Simulation summary

Crystal	Symmetry	Functional	Ratio of absorption cross-section to particle volume for a small sphere suspended in water at wavelengths of 400 to 700 nm [μm²/μm³]	Ratio of absorption cross-section to particle volume for a small sphere suspended in water at wavelengths of 700 to 1350 nm [μm²/μm³]
Li5Mg2Ag5	C2/m	r2SCAN meta-GGA	27	1.7
ScZr3Ni8	R3m	r2SCAN meta-GGA	14	2.9
Ag-Zn-Al compound Ag₂ZnAl₃	P4/mmm	r2SCAN meta-GGA	9.2	1.2
Ca-Pd-Ga compound Ca₂Pd₃Ga₂	C2/m	r2SCAN meta-GGA	26	6.5